{"formula": "cluster of 5 W atoms on the clean β-Si₃N₄(0001) surface", "case": "most favorable adsorption geometry found, cluster unreacted with the surface", "xc": "rev-vdW-DF2", "remark": "the same calculation in r2SCAN+rVV10 missed its lab check; the intact adatom is only metastable; the surface is metastable, as it has a lower form; the flat form isn't level", "E_b/n relative to isolated adatoms (positive = attractive) [eV]": 0.04, "adatom detachment energy (one atom, final state an isolated adatom) [eV]": -0.29}
{"formula": "Au_5 on Si(111) terminated with 1 ML CH₃, counted as one CH₃ per top Si atom", "case": "most favorable adsorption geometry found, cluster unreacted with the surface", "xc": "PBEsol", "remark": "the same calculation in r2SCAN+rVV10 missed its lab check; may include a change of the surface itself; an atom lies within the surface; includes the cost of raising sunken adatoms to the surface; the intact adatom is only metastable; a larger cell may hold a lower, longer shape; rests on an intact structure that is metastable against reacting with the surface", "E_b/n relative to isolated adatoms (positive = attractive) [eV]": 0.84, "adatom detachment energy (one atom, final state an isolated adatom) [eV]": 0.99}
{"formula": "4-atom zinc nucleus on the clean GaAs(110) surface", "case": "most favorable adsorption geometry found, cluster unreacted with the surface", "xc": "HSE06+D3(BJ)//r2SCAN+rVV10", "remark": "the same calculation in r2SCAN+rVV10 missed its lab check; the flat form isn't level", "E_b/n relative to isolated adatoms (positive = attractive) [eV]": -0.01, "energy released per atom on forming the adsorbed cluster from free gas-phase atoms (positive if exothermic) [eV]": 0.97, "dissociation energy into adsorbed 2-atom and 2-atom clusters [eV]": 0.18}
{"formula": "a 3-atom Al cluster on bare GaN(10-10)", "case": "lowest form found, unreacted with the surface", "xc": "r2SCAN+rVV10", "remark": "this method missed its lab check; the intact adatom is only metastable; the program warned about an electronic state", "E_b/n relative to isolated adatoms (positive = attractive) [eV]": 0.43, "adatom detachment energy (one atom, final state an isolated adatom) [eV]": 0.66}